Crystal	Symmetry	Functional	Shortest La–Po bond length [Å]	Shortest Rb–Po bond length [Å]
RbLaPo2	R-3m	r²SCAN+rVV10	3.32	3.71